Q: What does DFT-HSE06 give for YCsO2 (space group P63/mmc)?
A: The calculated band gap is 2.4 eV.

Q: What does rev-vdW-DF2 give for WMo2Se4Te2 (space group P3m1) (+1.2% uniaxial strain along [11-20])?
A: The mean electron effective mass is 0.73 electron masses.

Task: estimate the DFT-HSE06 result for ScB4N5 (space group I-4).
Answer: calculated smallest direct gap 5.223 eV and hole mass (harmonic mean over directions) 1.522 m_e

Task: estimate the MACE-MPA-0 (machine-learned potential) result for Ba2Pt2Au2BiAsP2 (space group P4mm).
Answer: formation energy -0.7 eV per atom

Task: estimate the DFT-r2SCAN result for Cd2Mn2SeTe3 (space group P3m1) (at the lattice parameters of Cd2Zn2SeTe3).
Answer: mean distance to the nearest neighbour 2.675 Å and mean distance from the Mn site to its 4 nearest neighbours 2.663 Å

Task: estimate the PBEsol+D3 result for Ga2Al4P3Sb3 (space group P-4m2) ((001)-plane biaxial strain: -2.4%).
Answer: mean electron effective mass 0.27 electron masses

Task: estimate the DFT-PBEsol result for La2Pd2Cu (space group C2/m) (at the lattice parameters of La2Au2Cu).
Answer: density of states within about 0.2 eV of the Fermi level 0.705 states/eV per atom

Task: estimate the r²SCAN+rVV10 result for Ti3Sn2S3Se7 (space group P3m1) (remark: doubtful: the gap is so narrow that the bands may be inverted).
Answer: hole mass (harmonic mean over directions) 1.214 m_e

Task: estimate the rigid-ion Morse (force field) result for BaSr2Ti3O9 (space group P4/mmm) ((100)-plane biaxial strain: +1%).
Answer: volume 12 Å³ per atom

Task: estimate the DFT-PBEsol result for AgCu2O4 (space group Imma) ((010)-plane biaxial strain: -1%).
Answer: density of states within about 0.4 eV of the Fermi level 0.465 states/eV per atom, energy relative to the unstrained cell 1.306 meV/atom and mean in-plane stress, positive in tension -1.321 GPa

Q: What does r²SCAN+rVV10 give for La3Pd2O7 (space group I4/mmm)?
A: The volume is 14 Å³ per atom.

Q: What does SevenNet-l3i5 (machine-learned potential) give for BaSrCa2Bi2O (space group I4mm)?
A: The shear modulus (Hill average) is 18.12 GPa, the Young's modulus (Hill average) is 46.82 GPa, the elastic constant C11 is 71.60 GPa, the elastic constant C12 is 36.72 GPa, the elastic constant C13 is 21.07 GPa and the elastic constant C33 is 48.51 GPa.